DFT results

PBEsol gives Mo3B2 [P4/mbm, tetragonal] an a-axis lattice constant of 5.9834 Å and a length of lattice vector c of 3.1263 Å. As measured, it has a = 6.002, c = 3.146 Å (D5a, tetragonal).

r2SCAN+rVV10 + harmonic transition-state theory on rescaled rev-vdW-DF2 geometries and vibrations predicts that N diffusion into the Rh(111) surface (adsorbed nitrogen at 5.3 atoms per nm² (3 per cell), only the most loosely bound atom leaving the adlayer, from its most favorable surface site to its most favorable site at most 2.15 Å below the surface) (remark: not checked against measurements; the slab may have a lower magnetic state) has a common logarithm of the first-order rate constant (s⁻¹) at 200 °C of -8.3, a common logarithm of the first-order rate constant (s⁻¹) at 300 °C of -4.6 and a common logarithm of the first-order rate constant (s⁻¹) at 400 °C of -2.0.

r2SCAN gives a chlorine–carbon defect pair (ClC–CSi) in 4H-SiC [P6_3mc, hexagonal] (4H polytype, charge +3, Cs symmetry, local vibrational mode: the 2nd highest of 4) (remark: may lie within the host's longitudinal optical band) a harmonic vibrational wavenumber of 994 cm-1 and an ω_harm (¹²C → ¹³C at the defect's C) of 978 cm-1.

ωB97M-V/SMD//B3LYP-D4 gives Si-Si bond oxidation by peracetic acid in water (Si cluster model SiH(SiH3)2-SiH3) (single-step oxidation in 1 M etchant, 3 extra water molecules treated explicitly) (remark: this method missed its lab check) a gas-phase electronic contribution to the activation free energy at 25 °C of 102.9 kJ/mol, an implicit solvation contribution to the free energy barrier at 25 °C of -45.0 kJ/mol, a ΔZPE‡ at 25 °C of -0.6 kJ/mol, a thermal enthalpy part of the Gibbs energy barrier at 25 °C of -0.8 kJ/mol and an activation entropy term −TΔS‡ at 25 °C of 51.7 kJ/mol.

r2SCAN+rVV10 gives In-doped monoclinic HfO2 (P21/c) with In on 6.25% of cation sites and charge-compensating vacancies on 1.56% of O sites (0 GPa, Hf30In2O63 quasirandom supercell, single configuration) a cell angle beta of 99.2 ° and a volume per cation of 34.41 Å^3.

r2SCAN+rVV10 gives the etch step SF4(g) → F (on 1 Ga) + SF3 (on 1 O) (SF4 breaking its S-F bond) on amorphous InGaZnO4 (bare surface) (simulation box with 1.16 nm² in-plane area) (remark: one patch of a glass that a learned potential made; charges from the smooth valence density) a summed Bader partial charge of the atoms supplied by the gas (after reaction, before product desorption) of -0.21 e.

scalar-relativistic PBE0 gives an isolated neutral Ne–K atom pair (state: lowest found, energy reference: free atoms) (remark: not checked against measurements) an interaction energy at a separation of 0.9 Å of 69.62 eV, an interaction energy at a separation of 1 Å of 48.69 eV, an interaction energy at a separation of 1.1 Å of 35.01 eV, an interaction energy at a separation of 1.2 Å of 25.08 eV, an interaction energy at a separation of 1.3 Å of 17.62 eV and an interaction energy at a separation of 1.4 Å of 12.13 eV.

PBE0-D3(BJ)//ωB97X-D3(BJ) gives the gas-phase DEA reaction SiHFI2 + e⁻ → SiHFI⁻ + I (remark: not checked against measurements) a 0 K thermochemical threshold energy of 0.87 eV.

r2SCAN+rVV10 gives Ruddlesden-Popper Sr3Ti2O7 with 1 La for Sr and 1 Na for Sr in 2 formula units (lowest arrangement found, stress-free, space group P1, the ideal Ruddlesden-Popper cell's axes a ≤ b) (remark: this method missed its lab check; the cell is polar, so this may be a frozen ferroelectric's response) a wavenumber of the soft transverse optical phonon polarised along a of 47 cm-1, a soft phonon frequency for polarization along b of 55 cm-1, a wavenumber of the soft transverse optical phonon polarised along c of 182 cm-1, a fraction of the a-axis ionic permittivity due to the soft mode of 0.10, a soft-mode fraction of the ionic dielectric tensor component ε_ion,bb of 0.27 and a soft-mode share of the c-axis lattice permittivity of 0.10.

HSE06 predicts that wurtzite AlN with Mg on 4.17% of the cation sites and O on 4.17% of the anion sites (0 GPa, Al46Mg2N46O2 quasirandom supercell, single configuration) (remark: not checked against measurements) has a unit-cell parameter a of 3.113 Å and a unit-cell dimension along the c axis of 4.972 Å.

PBEsol gives rs-MgO (16-f.u. supercell, 4 Mg replaced with Be) (one quasi-random cell, (001) film clamped to the lattice of NbN, space group P1, pseudocubic axes a ≤ b) (remark: not checked against measurements; the rock-salt cell is far from its ideal form; includes local shifts around the defects) a polar displacement parallel to a averaged over magnesium sites of 0.100 Å, a site-averaged Mg polar displacement δ_b of 0.062 Å, a site-averaged Mg polar displacement δ_c of 0.009 Å and a polarization P from ionic displacements and formal charges of 26.5 μC/cm².

r2SCAN+rVV10//rev-vdW-DF2 gives the bond scission of adsorbed BHCl2 that gives BCl2* and H* on molybdenum (321) (remark: the same calculation in rev-vdW-DF2 missed its lab check; a reactant or product has no intact minimum) an activation energy from the adsorbed reactant of 0.56 eV and an apparent activation energy relative to the gas-phase reactant of -2.23 eV.

transition-state theory on optB88-vdW//r2SCAN+rVV10 gives the reaction [C5H13O2Si]* + Ru(EtCp)2 → EtCp* + [C5H13O2Si]Ru(EtCp)* (Ru(EtCp)2 = bis(ethylcyclopentadienyl)ruthenium) at a full inhibitor layer of trimethoxy(propyl)silane (bound by Si(nPr)(OMe)3 + H* → SiC5H13O2* + CH4O; 2.5 per nm²) on amorphous HfO2 with 6.7×10¹⁴ OH/cm² (1.19 nm² slab cell, gas phase at 10 Pa) (remark: not checked against measurements; from a constrained structure, not a true saddle; one patch of a glass that a learned potential made; with estimated vibrations) a log10 of the rate constant from the adsorbed state in s⁻¹ at 250 °C of -35.7.

LDA on r2SCAN geometries predicts that the (111) intrinsic stacking fault in GaAs [F-43m, cubic] has a fault energy per unit area of 51.8 mJ/m².

r2SCAN predicts that interstitial Cr in diamond cubic Si [Fd-3m] (net spin 5 μB at charge +1 and 4 μB at charge 0) (remark: such barriers missed their lab check, and real ones can be far lower) has a ΔE_b for e⁻ capture (Marcus), initial charge state +1 of 0.00 eV.

PBE0-D3(BJ)//ωB97X-D3(BJ) predicts that the gas-phase dissociation Rh(thd) → Rh + thd (thd: 2,2,6,6-tetramethyl-3,5-heptanedionato) (remark: not checked against measurements; a ground state's spin is unsure; an atom's spin-orbit lowering may be too small) has a 0 K bond dissociation energy of 3.29 eV.

rev-vdW-DF2//r2SCAN+rVV10 predicts that HfCl4(ads) on dehydrated amorphous SiO2, 1.4 free OH per 100 Å², strained Si exposed (coverage 0.69 per nm², reacted: split into HfCl3 (on O) and Cl (on Si), 1 Hf-Cl bond opened) (remark: the same calculation in r2SCAN+rVV10 missed its lab check; one small patch, and a learned potential made the glass; the surface is metastable, as it has a lower form; other products may be lower) has a ΔE_ads, reactive, from the gas phase (exothermic < 0) of -2.61 eV.

rev-vdW-DF2 gives the elementary step cyclo[CCHCHCHCHCH]_ads → cyclo[CCCHCHCHCH]_ads + H_ads at the Al-terminated RuAl(100) surface a breaking C-H bond distance at the TS of 1.46 Å, a magnitude of the TS imaginary frequency with the slab atoms held fixed of 1234 cm-1, a net Bader charge of the adsorbate at the transition state of -1.41 e and a zero-point energy correction to the forward activation energy of -0.18 eV.

PBE0-D3(BJ) predicts that the gas-phase reaction IrHF5 → IrF4 + HF has a magnitude of the imaginary frequency at the transition state of 1266 cm-1, a transition-state Ir-H bond length (bond being broken) of 1.633 Å, a transition-state Ir-F bond length (bond being broken) of 1.988 Å and a forming F-H bond length in the transition state of 1.376 Å.

rev-vdW-DF2 gives C in place of one N atom 2.1 Å below the TiN(100) surface (remark: this method missed its lab check on pure metals) a substitution energy (C taken from gaseous CH4 minus 2 H2, N returned to gaseous NH3 minus 3/2 H2) of 1.78 eV and a ΔE_seg (this site minus the equivalent site at 4.3 Å depth) of -0.12 eV.

B2GP-PLYP-D3(BJ)//ωB97X-D3(BJ) gives the gas-phase dissociative ionization e⁻ + SnClI → SnCl + I⁺ + 2 e⁻ (remark: not checked against measurements) a 0 K thermochemical threshold energy of 13.04 eV.

HSE06 on r2SCAN+rVV10 geometries gives Pca2_1 HfO2:Y with 6.25% Y on the cation sublattice and 1.56% compensating plus 3.12% uncompensated V_O on the O sublattice (zero external stress, single Hf30Y2O61 SQS cell, lowest-lying free (unconstrained) switching path found, 32-f.u. cell) (remark: an electronic state is unsure; the saddle is unconfirmed) a theoretical VBM–CBM gap (at the transition state) of 1.53 eV.

optB88-vdW//r2SCAN+rVV10 gives tricarbonyl(trimethylenemethane)ruthenium adsorbed on a full inhibitor layer of ethanol (bound by EtOH → C2H5O* + ½ H2; 6.7 per nm²) on pristine W(110) (1.48 nm² of surface per supercell) (remark: not checked against measurements) an adsorption energy for molecular (undissociated) adsorption, negative if favorable of -0.53 eV.

r2SCAN gives an In atom (bonded to 5 O at 2.04 to 2.30 Å) in non-crystalline In–Ga–Zn oxide with [In]:[Ga]:[Zn] = 2:3:1 (undefected host, quenched structure no. 2) (remark: such values missed their lab check, which had only other elements; a learned potential made the glass) a ¹¹⁵In C_Q of -249 MHz and a quadrupolar asymmetry parameter η_Q of 0.35.

HSE06 predicts that ScPtZn [Cmcm, orthorhombic] (r2SCAN-relaxed structure, a < c < b) has a G/A (ballistic) across (111) of 0.617 ×10¹⁵ S/m².

r2SCAN+rVV10 predicts that layered hexagonal phase of AlN with a lutetium cation fraction of 16.7%, constrained to stay flat (in-plane lattice fixed to that of wurtzite (0001) at +1% biaxial strain, one Al40Lu8N48 special quasirandom structure) (remark: not checked against measurements) has a unit-cell parameter a of 3.239 Å and a unit-cell dimension along the c axis of 4.507 Å.

rev-vdW-DF2 predicts that cyclo[CCH2CH2CHCHCH2CH2CH] on Si-terminated IrSi(011) (axes b < a < c) has a shortest C–Ir bond length between adsorbate and surface of 1.94 Å, a shortest C–Si bond length between adsorbate and surface of 1.89 Å and a maximum C-C bond length within the adsorbate of 1.58 Å.

LDA gives perovskite LaAlO3 ((001) film at +2% biaxial strain, space group Imma, pseudocubic axes a ≤ b) (remark: not checked against measurements) a cell parameter a of 3.823 Å, a unit-cell dimension b of 3.823 Å, a length of lattice vector c of 3.689 Å, a cell volume per formula unit of 53.93 Å^3 and an average bond angle at anions shared by neighboring octahedra of 167.7 °.

transition-state theory on r2SCAN+rVV10 predicts that tricarbonyl(trimethylenemethane)ruthenium adsorbed on a full inhibitor layer of iodoethane (bound by EtI → C2H4* + I* + ½ H2; 2.5 per nm²) on pristine Ru(0001) (1.57 nm² slab cell, gas phase at 10 Pa) (remark: not checked against measurements; with estimated vibrations) has a log₁₀ of the equilibrium fractional surface coverage of the undissociated molecule at 250 °C, reactions excluded of -7.9.

r2SCAN-D4/SMD//B3LYP-D4 with no outer waters predicts that the aqueous conversion of [RuF(OH)2(H2O)3]⁺ (octahedral, triplet) to [RuF(OH)2(H2O)3]⁺ (octahedral, singlet) (remark: not checked against measurements) has a ΔG° at 25 °C of 26.4 kJ/mol.

rev-vdW-DF2 gives the reaction Ti(CH3CH(CH3)O)4(g) + Si2Cl6(g) + H2(g) → TiSi2(s) + 4 CH3C(CH3)O(g) + 6 HCl(g) (remark: this method missed its lab check, putting depositions too far uphill) a reaction energy (electronic) of 9.89 eV, a Gibbs free energy of reaction at 200 °C and 1 bar partial pressure of each gas of 3.99 eV, a Gibbs free energy of reaction at 300 °C and 1 bar partial pressure of each gas of 2.91 eV and a Gibbs free energy of reaction at 400 °C and 1 bar partial pressure of each gas of 1.84 eV.

harmonic transition-state theory on r2SCAN+rVV10//rev-vdW-DF2 gives the reaction Al(CH3)3Cl* + Cu* → Al(CH3)2Cl* + Cu(CH3)* on Cu(111) (remark: the same calculation in rev-vdW-DF2 missed its lab check on barriers; the saddle is only one stage's, and another may be higher; a lower minimum than the products' lies just after the saddle; DFT didn't follow the whole path) a log10 k_b (s⁻¹ per site, unit coverages) at 300 °C of 6.2.